DFT results

1. KI2 (space group C2/m): PBEsol average I nearest-neighbor distance 3.072 Å
2. In2Sn2IBr5 (space group Cm): HSE06 average I nearest-neighbor distance 3.176 Å, average Br nearest-neighbor distance 2.901 Å
3. RbTaOIBr3 (space group P1): r2SCAN+D3(BJ) average I nearest-neighbor distance 2.751 Å
4. K2I3Cl (space group P-1): PBEsol average I nearest-neighbor distance 3.008 Å
5. NiSe6IBr (space group P1): r2SCAN+rVV10 average I nearest-neighbor distance 2.500 Å
6. Rb2ZrClI2Br3 (space group Fmm2): HSE06 average I nearest-neighbor distance 2.890 Å
7. SnZrICl5 (space group P1): PBEsol average I nearest-neighbor distance 2.942 Å
8. Hf2Cl4I3Br (space group P1): HSE06+D3 average I nearest-neighbor distance 2.674 Å
9. Cs2PbClI3Br2 (space group Fmm2): r2SCAN average I nearest-neighbor distance 2.950 Å
10. Au4S4IBr3 (space group P1): r2SCAN+D3(BJ) average I nearest-neighbor distance 2.627 Å